DFT results

Crystal; Symmetry; System; Functional; Remark; Result
electron-impact ion-pair formation of Li⁺ and Cl⁻ from gas-phase LiCl; -; -; CCSD(T)//ωB97X-D3(BJ); not checked against measurements; thermochemical threshold energy at 0 K 6.64 eV
the reaction CH3CH2CH3* → CH3CH2CH2* + H* on Al/Co-terminated CoAl(110); -; -; r2SCAN+rVV10//rev-vdW-DF2; "the same calculation in rev-vdW-DF2 missed its lab check; the slab's lower magnetic state isn't used"; "activation barrier from the adsorbed reactant 0.58 eV; energy of the transition state relative to the gas-phase reactant 0.15 eV"
gas-phase reaction IrCl(CO)2 + NH3 → Ir(NH2)(CO)2 + HCl; -; -; PBE0-D3(BJ); not checked against measurements; "reaction enthalpy at 298 K 53.6 kJ/mol; reaction entropy at 298 K and 1 bar -9 J/(mol K)"
unmodified molybdenum (110); -; ordered monolayer of the phosphonic acid C18H39O3P (R-PO(OH)2 → RPO3* + H2, R = octadecyl), coverage 4.77 molecules nm⁻², 1 per surface cell; rev-vdW-DF2; not checked against measurements; "reaction energy per molecule (from the uncoated surface and the gas, negative if favourable) -4.63 eV; reaction energy per area (from the uncoated surface and the gas, negative if favourable) -22.1 eV/nm²; work function of the uncoated surface 4.82 eV"
Zn-doped monoclinic ZrO2 (P21/c) with Zn on 3.12% of cation sites and charge-compensating vacancies on 1.56% of O sites; -; in-plane cell vectors of the polar phase's (111) plane scaled by +2% biaxial strain, own orientation of lowest energy, one special quasi-random Zr31ZnO63 cell; HSE06 on r2SCAN+rVV10 geometries; not checked against measurements; theoretical band gap (counting any defect levels) 5.11 eV
a C dangling bond (backed by three Si) with added SH near the interface of SiO2 on the polar faces of 4H-SiC; -; 0.9 Å into the 4H-SiC from interface 2, the C face, (000-1), of 4H-SiC against SiO2; HISS; "one site in one model; the site was built around H, so may be tight; a lower structure may be missing; not checked against measurements"; "binding energy (positive if bound) relative to a free SH radical (charge +1 before and after) 2.35 eV; binding energy (positive if bound) relative to a free SH radical (charge 0 before and after) 1.68 eV; binding energy (positive if bound) relative to a free SH radical (Fermi level at the VBM of 4H-SiC) 2.25 eV; binding energy (positive if bound) relative to a free SH radical (Fermi level at mid-gap of 4H-SiC) 1.68 eV; binding energy (positive if bound) relative to a free SH radical (Fermi level at the CBM of 4H-SiC) 0.28 eV"
the gas-phase reaction ZrMe4 + H2S → ZrMe3(SH) + CH4; -; -; transition-state theory on r2SCAN-D4//PBE0-D3(BJ); "not checked against measurements; the barrier from the reactants' complex may be much higher"; "log10 of the rate per molecule in s⁻¹ under 100 Pa of the co-reactant (200 °C) 2.0; log10 of the rate per molecule in s⁻¹ under 100 Pa of the co-reactant (300 °C) 2.3; log10 of the rate per molecule in s⁻¹ under 100 Pa of the co-reactant (400 °C) 2.4"
H-loss channel forming S(O)H⁻ in DEA to gaseous S(O)H2; -; -; r2SCAN-D4//ωB97X-D3(BJ); not checked against measurements; thermochemical threshold energy at 0 K 1.21 eV
zinc blende Si0.5Ge0.5; -; Li interstitial migration, an ordered alloy, path: the lowest for long-range travel, charge +1; PBEsol; "a rival form or path lies close; not checked against measurements"; "lowest principal value of the saddle's elastic dipole less the ground state's orientation average (positive if it expands the crystal) -0.5 eV; middle principal value of the saddle's elastic dipole less the ground state's orientation average (positive if it expands the crystal) 2.5 eV; highest principal value of the saddle's elastic dipole less the ground state's orientation average (positive if it expands the crystal) 2.5 eV"
Ru(0001) (clean); -; band of the B-F stretch of F bonded to B (one mode per cell) at the reacting site before the step F* + BF2* → BF3 (earlier: BF3 dissociates at its bond to F), lateral cell size 1.0 nm²; PBEsol; such values missed their lab check in r2SCAN+rVV10; harmonic wavenumber 1218 cm-1
the reaction IrO* → Ir* + O* on Ir(111); -; -; harmonic transition-state theory on RPBE//rev-vdW-DF2; a much lower path may exist; "log10 of the forward rate constant in s⁻¹ (200 °C) -8.9; log10 of the forward rate constant in s⁻¹ (300 °C) -5.2; log10 of the forward rate constant in s⁻¹ (400 °C) -2.6; log10 of the backward rate constant in s⁻¹ (300 °C, per site at unit coverages) 6.8"
Ag; Fm-3m; free-standing 0.56 nm diameter [111] nanowire, 10 atoms per repeat; PBEsol + non-self-consistent spin-orbit coupling on rescaled r2SCAN geometries; partly reconstructed from the ideal cut; density of states at the Fermi level 0.248 states/(eV atom)
x = 1.5 composition of a-SiOₓ modeled by Si44O66; -; reaction Si-O + H2O → Si-OH + H-O of one molecule with one Si-O bond, at one 1.63 Å bond picked for a low product, with the attacked Si bonded to 4 O, and the leaving O to 2 Si at an angle of 153° to the bond, with the molecule beside it, before it reacts; r2SCAN+rVV10; the glass is a bond-switching model; "Bader charge of the attacked Si 3.26 e; Bader charge of the leaving O -1.64 e; Bader charge of the molecule's O -1.27 e; Bader charge of the transferred H 0.63 e"
Nb-site Al in amorphous Ni60Nb40; -; average over sites; RPBE on r2SCAN geometries; "not checked against measurements; a learned potential made the glass; only 2 sites gave a value"; substitution energy (against bulk Al and bulk Nb) -0.52 eV
amorphous Si3N4 with 4.3 NH2 and 4.3 NH per nm²; -; inhibitor layer of benzenethiol (bound by PhSH + NH2* → C6H5S* + NH3), 1.16 nm² cell; rev-vdW-DF2//r2SCAN+rVV10; "r2SCAN+rVV10 missed its lab check on layers' densities and losses; one patch of a glass that a learned potential made; the slab has a lower form; this layer may not form"; "reaction energy per added molecule (from 0 to 0.9 per nm²) -0.42 eV; reaction energy per added molecule (from 0.9 to 1.7 per nm²) -0.38 eV; reaction energy per added molecule (from 1.7 to 2.6 per nm²) -0.29 eV; reaction energy per added molecule (from 2.6 to 3.4 per nm²) 0.13 eV; reaction energy per added molecule (from 3.4 to 4.3 per nm²) 0.88 eV"
amorphous In-Zn oxide (In:Zn = 1:3); -; "Zn atom (neighbours O at 1.93, 1.95 and 1.98 Å; nearest metal Zn at 2.85 Å; 1.58 Å from the defect) at an O vacancy (charge +1; the missing O was bonded to 1 In and 3 Zn; nearest metals Zn at 1.6 Å, In at 2.1 Å, Zn at 2.1 Å, Zn at 2.5 Å and Zn at 3.1 Å)"; HSE06 on r2SCAN geometries; "a learned potential made the glass; it may ionize in a larger cell; this form is never the stable one in HSE06"; "net s spin on the atom (in its PAW sphere) 0.036 electrons; net p spin on the atom (in its PAW sphere) 0.034 electrons; net d spin on the atom (in its PAW sphere) 0.008 electrons"